We ran HSE06 + one-dimensional multiphonon theory on vanadium (V, which isn't a vacancy) on Ga's site in beta-Ga2O3 (C2/m) (on the Ga site with 6 O neighbours at a mean 2.00 Å, net spin 0 μB at charge +2 and 1 μB at charge +1, in a metastable form at charge +2) (remark: the host also self-traps holes; other routes probably dominate; the repulsion is overstated; such values missed their lab check badly, and real capture can be far faster) and found that its direct multiphonon capture cross-section at 300 K (hole capture at charge +1) is 1e-21 cm², its direct multiphonon capture cross-section at 150 K (hole capture at charge +1) is 4.1e-23 cm², its direct multiphonon capture cross-section at 450 K (hole capture at charge +1) is 4.4e-21 cm², its direct multiphonon capture coefficient at 300 K (hole capture at charge +1) is 6.3e-15 cm³/s and its activation energy of the capture cross-section near 300 K (hole capture at charge +1) is 0.10 eV.
We ran LDA on perovskite BaZrO<sub>3</sub> with 1 Zr replaced by Y and 1 O by F in a supercell of 8 formula units (lowest-energy config. found, stress = 0, SG Cm, pseudocubic a ≤ b ≤ c) (remark: the same calculation in r2SCAN+rVV10 missed its lab check; the cell is polar, so this may be a frozen ferroelectric's response) and found that its soft-mode frequency along a is 110 cm-1, its soft-mode frequency along b is 104 cm-1, its soft-mode frequency along c is 104 cm-1, its soft-mode share of the ionic permittivity along a is 0.38, its soft-mode share of the ionic permittivity along b is 0.11 and its soft-mode share of the ionic permittivity along c is 0.11.
We ran r2SCAN+rVV10 on an individual Pt adatom at the Ru(0001) B-step with triangular microfacets (remark: this method missed its lab check on barriers; the program warned about an electronic state; the slab's magnetism may be an artefact) and found that its hopping barrier on the upper terrace is 0.346 eV, its barrier for descending the step by a hop, from its upper edge is 0.407 eV, its Ehrlich-Schwoebel barrier by a hop (descent saddle less terrace saddle) is 0.128 eV, its barrier for descending the step by exchange, from its upper edge is 0.744 eV and its Ehrlich-Schwoebel barrier by exchange (descent saddle less terrace saddle) is 0.465 eV.
When an O atom (bonded to 3 Ga at 1.83 to 1.95 Å) in a-In-Ga-O (cation ratio In:Ga = 1:5) (pristine, quenched model 5) is calculated with r2SCAN (remark: such values missed their lab check; a learned potential made the glass), the quadrupole coupling C_Q of ¹⁷O is 4.83 MHz and the field-gradient asymmetry η is 0.52.